Crystal; Space group; System; Theory; Remark; Result
an isolated pair of neutral O and Mn atoms; -; lowest electronic state found, relative to the separate atoms; scalar-relativistic r²SCAN; not checked against measurements; "interaction energy (0.125 Å apart) 9824.9 eV; interaction energy (0.15 Å apart) 7140.5 eV; interaction energy (0.2 Å apart) 4076.5 eV; interaction energy (0.25 Å apart) 2518.3 eV; interaction energy (0.3 Å apart) 1664.7 eV; interaction energy (0.35 Å apart) 1160.7 eV"
half-Heusler SnAuMg; F-43m, No. 216; -; PBEsol + Boltzmann transport; the same calculation in r2SCAN missed its lab check; "electron mean free path at 295 K, as ρλ over the phonon-limited resistivity 16.7 nm; current-weighted electron mean free path at 295 K 17.4 nm"
4H-silicon carbide; -; Mg at the C position, 4H polytype, quasi-cubic (k) C site, neutral, Mg relaxed off the site, like an interstitial beside a vacancy, 1e20 defects/cm³, averaged over directions; HSE06 (partly with r²SCAN force constants) + T-matrix and Boltzmann transport; "the same calculation in r2SCAN missed its lab check; from a small supercell, whose images affect the defect strongly"; "lattice thermal conductivity at 200 K 281 W/(m K); lattice thermal conductivity at 400 K 124 W/(m K); lattice thermal conductivity at 600 K 85.8 W/(m K)"
α-cristobalite SiO2(101) with 4.9 single silanols per nm²; -; ordered monolayer of the silanetriol C11H26O4Si (O-H* + R-Si(OH)3 → O-Si(OH)2R* + H2O, R = 11-hydroxyundecyl), 2.45 molecules per nm², 1 per cell; optB88-vdW on rev-vdW-DF2 geometries; "not checked against measurements; the silanes aren't cross-linked"; reaction energy per molecule (from the uncoated surface and the gas, negative if favourable) -2.09 eV
molybdenum (Mo); Im-3m, No. 229; in compression along [111], other stresses relaxed; DFT-PBEsol; past the first instability in r2SCAN; "true compressive stress (at 12% compressive strain) 59.7 GPa; true compressive stress (at 14% compressive strain) 76.2 GPa; true compressive stress (at 16% compressive strain) 93.9 GPa; true compressive stress (at 18% compressive strain) 113.9 GPa; true compressive stress (at 20% compressive strain) 140.1 GPa; true compressive stress (at 22% compressive strain) 174.2 GPa"
amorphous phase of In-Ga-Zn-O with 2:3:1 cation stoichiometry; -; "In atom (bonded to 5 O and 1 H; to 6 O without the defect; 1.97 Å from the defect) at an O vacancy holding two H (charge +2; as one H on metal and a hydroxyl; the missing O was bonded to 1 In and 2 Ga; nearest metals Ga at 2.0 Å, In at 2.0 Å, Ga at 2.5 Å, Zn at 3.5 Å and Ga at 3.5 Å)"; HSE06 on r²SCAN geometries; "such values missed their lab check, which had only other elements; a learned potential made the glass"; quadrupole coupling C_Q of ¹¹⁵In 219 MHz
hafnium mononitride (HfN); Fm-3m, No. 225; Al diffusion via vacancies, on Hf's site, paired with a vacancy of Hf; DFT-r2SCAN; -; "Bader charge of Al (in the lowest state) 2.52 e; magnetic moment of Al (in the lowest state) 0.0 μB; relaxation volume (in the lowest state) -7.8 Å³; shortest Al-N distance (in the lowest state) 2.00 Å"
ZrO2 (polar orthorhombic Pca2₁) doped with Ca on 3.12% of the cation sublattice and charge-balanced by vacancies on 1.56% of O sites; -; (111) film at 0% biaxial strain, one quasi-random Zr31CaO63 cell, uniform polarization reversal with oxygen crossing the cation planes, through Pbcm; r²SCAN+rVV10; "this method missed its lab check; real films switch at far lower fields"; "intrinsic coercive field from the path's steepest slope (forward) 15.6 MV/cm; intrinsic coercive field from the path's steepest slope (backward) 14.5 MV/cm"
C; Fd-3m; Ni on C's site, charge -1, 3 unpaired electrons; DFT-r2SCAN; -; displacement of Ni from the lattice site 0.00 Å
surface reaction Al(CH3CH(CH2)CH3)2(ads) + TiF4(ads) → Al(CH3CH(CH2)CH3)2F(ads) + TiF3(ads) on Al-terminated Al3Ti(110); -; -; harmonic transition-state theory on r²SCAN+rVV10//rev-vdW-DF2; "the same calculation in rev-vdW-DF2 missed its lab check on barriers; may include the slab's own magnetism; the barrier may be too low, as DFT didn't follow the whole path"; log10 of the backward rate constant in s⁻¹ (300 °C, per site at unit coverages) 5.9
Mo on the Al site at the Σ3 (112)[1-10] symmetric tilt grain boundary of CsCl-type RuAl; -; 2.29 solute atoms per nm²; LAK + Landauer transport; "the same calculation in r2SCAN missed its lab check on pure metals' clean boundaries; may not be converged"; "specific resistance added to the clean boundary's 0.158 fΩ m²; specific resistance 0.855 fΩ m²; mean electron reflection probability 53.9 %; Landauer conductance per area 0.6298 ×10¹⁵ S/m²"
the reaction HI* + Cl* → HCl* + I* on Rh(111); -; -; optB88-vdW//rev-vdW-DF2; not checked against measurements; reaction energy (each species adsorbed separately) -0.49 eV
O-site F dopant in amorphous InGaZnO (In/Ga/Zn = 10/1/1); -; at an O site originally bonded to Zn at 1.97 Å, In at 2.13 Å, Ga at 2.15 Å, In at 2.21 Å, Fermi level at the conduction band minimum, against ½F2 and ½O2; HSE06 (relaxed in HSE06); "a learned potential made the glass; not checked against measurements; one site in one model"; formation energy (charge +1) -1.62 eV
overall reaction TaCl5(g) + (9/2) SiH3CH3(g) = TaSi2(s) + (5/2) SiCl2(g) + (27/4) H2(g) + (9/2) CH3(g); -; -; ωB97M-V with measured sublimation enthalpies and rev-vdW-DF2's formation energy of the solid; this method missed its lab check; reaction enthalpy at 298 K 10.78 eV
C14 Be2Re; -; -; r²SCAN + Boltzmann transport; this method missed its lab check; "electron mean free path at 295 K, as ρλ over the phonon-limited resistivity (along a) 6.48 nm; electron mean free path at 295 K, as ρλ over the phonon-limited resistivity (along c) 6.33 nm; current-weighted electron mean free path at 295 K (along a) 6.90 nm; current-weighted electron mean free path at 295 K (along c) 6.94 nm"
bare W(110) surface; -; "surface W atom (bonded to 10 W, and to N, C and Mo of the adsorbate; 0.1 Å above the adsorbate-free surface's top heavy atom) beside reacted Mo(NMe2)4 (split into C8H22MoN4 (on W) and 2 × H (on W)), coverage 0.88 per nm²"; RPBE ΔSCF on r²SCAN+rVV10 geometries; "its lab check passed, but had no case like this; other products may be lower"; "core-level W 4f7/2 binding energy (from the Fermi level, calibrated to one measured line) 31.44 eV; core-level W 4f7/2 binding-energy shift (relative to the substrate's own line) 0.04 eV"